{"compound": "Cu1 Ni2", "space_group": "P-3m1", "system": "(11-20) facet, 5.0 Å thick", "method": "DFT (LDA)", "remark": "doubtful: it includes the strain energy of another functional's geometry", "surface formation energy [J m⁻²]": 3.12}
{"compound": "rutile MgF2", "space_group": "P4_2/mnm", "system": "(100) facet, 9.4 Å thick", "method": "PBEsol+D3", "surface formation energy [J m⁻²]": 1.03}
{"compound": "Mo1 Ru1", "space_group": "R-3m", "system": "(11-20) facet, 8.3 Å thick", "method": "DFT-PBE", "surface formation energy [J m⁻²]": 2.46}
{"compound": "As3 Ga5 In1 P3", "space_group": "P31m", "system": "(10-10) facet, 6.0 Å thick", "method": "PW91", "remark": "doubtful: it includes the strain energy of another functional's geometry", "surface formation energy [J m⁻²]": 0.55}
{"compound": "HfZr2MoC4", "space_group": "Cm", "system": "(010) surface, 4.9 Å film", "method": "PET-OMAD-S (machine-learned potential)", "surface formation energy [J m⁻²]": 3.31}
{"compound": "rutile VO2", "system": "(001) facet, 7.1 Å thick", "method": "WC", "remark": "doubtful: it includes the strain energy of another functional's geometry", "surface formation energy [J m⁻²]": 1.42}
{"compound": "C1 Hf1 N1 Zr1", "space_group": "R3m", "system": "(11-20) facet, 9.7 Å thick", "method": "rev-vdW-DF2", "remark": "doubtful: it includes the strain energy of another functional's geometry", "surface formation energy [J m⁻²]": 3.55}
{"compound": "stishovite (SiO2)", "space_group": "P4_2/mnm", "system": "(001) facet, 8.1 Å thick", "measured": "SiO2 (amorphous): mean surface energy = 0.259 J/m² (296 K, heat of solution)", "method": "DFT-PBE", "surface formation energy [J m⁻²]": 2.50}
{"compound": "C1 Mo1 W1", "space_group": "Pna2_1", "system": "(010) facet, 12.2 Å thick", "method": "DFT-PBEsol", "remark": "doubtful: it includes the strain energy of another functional's geometry", "surface formation energy [J m⁻²]": 3.41}
{"compound": "Fe1 Nb1 Sb1", "space_group": "F-43m", "system": "(110) facet, 6.2 Å thick", "method": "DFT-r2SCAN", "surface formation energy [J m⁻²]": 2.13}
{"compound": "LiSn", "space_group": "P2/m", "system": "(110) surface, 8.1 Å film", "method": "DFT-PBE", "surface formation energy [J m⁻²]": 0.44}
{"compound": "Ge2 Se1 Te1", "space_group": "Cm", "system": "(010) facet, 6.1 Å thick", "method": "DFT-r2SCAN", "surface formation energy [J m⁻²]": 0.36}
{"compound": "Al2 As1 Ga1 P2", "space_group": "P3m1", "system": "(11-20) facet, 5.9 Å thick", "method": "DFT-PBE", "surface formation energy [J m⁻²]": 0.81}
{"compound": "Cu3Au-type ZrIr3", "system": "(111) facet, 9.2 Å thick", "method": "PET-OMat-S (machine-learned potential)", "surface formation energy [J m⁻²]": 2.12}
{"compound": "B1 InN", "system": "(001) facet, 11.8 Å thick", "method": "PET-OMat-S (machine-learned potential)", "surface formation energy [J m⁻²]": 0.67}
{"compound": "Li2AgPd", "space_group": "Fm-3m", "system": "(110) surface, 6.3 Å film", "method": "DFT-PBE", "remark": "doubtful: it includes the strain energy of another functional's geometry", "surface formation energy [J m⁻²]": 0.92}